Calculated properties

- Nb3V3CoRh [R3]: PET-OMat-S (machine-learned potential) bulk modulus B_0 198 GPa
- Ni2AuSn4 [R-3m, #166], W_{Sn} (10-fold site), sublattice concentration 1/16: r2SCAN lattice constant a 4.238 angstrom, lattice constant c 26.28 angstrom, mean dopant-site bond length (CN = 10) 2.809 angstrom, lattice volume change on a per-atom basis -1.146 %
- Y3Rh8Ga [Cm, #8], neutral v_{Y} (next to 3 Ga, 12 Rh and 1 Y), pure-element reservoirs, 36-atom supercell: HSE06 (remark: doubtful: it includes the strain energy of another functional's geometry) ΔE_f 3.07 eV
- Co3AgCu2(11-20) slab [P3m1, #156], 6.4 Å thick film: optB88-vdW net magnetization 0.86 Bohr magnetons per atom
- ScAgSe2(10-10) slab [P-3m1, #164], 6.7 Å thick film: PBEsol VBM depth below vacuum 5.38 eV
- RbHgF2Br(010) slab [P21/m, #11], 9.7 Å thick film: r2SCAN average nearest-neighbor distance ⟨d_NN⟩ 2.346 angstrom, film thickness measured between the outermost atomic centers 7.416 angstrom, shortest interatomic contact 2.134 angstrom
- Hf3Pt2NiAl3 [P-62m, #189]: optPBE-vdW near-Fermi-level density of states (DOS, window half-width ≈ 0.2 eV) 0.295 states/eV per atom
- Pt2NiCuAl6 [P3m1, #156]: PBEsol mean atomic volume 15.0 Å³ per atom
- Na2Sb2Se3S [Pm, #6]: HSE06 calculated band gap 1.27 eV
- Sr2VInAl2S8 [P-42m, #111]: PBEsol net magnetization 0.14 Bohr magnetons per atom
- Au3Zn(11-20) slab [P-6m2, #187], 8.7 Å thick film: PBEsol specific surface energy 1.06 J/m²
- Pt3Sb2 [Ibam, #72]: HSE06 (remark: doubtful: it includes the strain energy of another functional's geometry) heat of formation -0.52 eV atom⁻¹
- BaSrPtO3(100) slab [C2/m, #12], 19.4 Å thick film: HSE06 calculated band gap 2.06 eV
- RhPt(001) slab [P4/nmm, #129], 7.7 Å thick film: HSE06 near-Fermi-level density of states (DOS, window half-width ≈ 0.2 eV) 0.652 states/eV per atom
- Pt5Se8Te2 [P-3m1, #164], P_{Se} (site 3 of 4), sublattice concentration 1/24: HSE06+D3(BJ) near-Fermi-level density of states (DOS, window half-width ≈ 0.4 eV) 0.203 states/eV per atom
- AgSb2F12 [P-1, #2], nanosheet, layer count 1: LDA electron work function 9.81 eV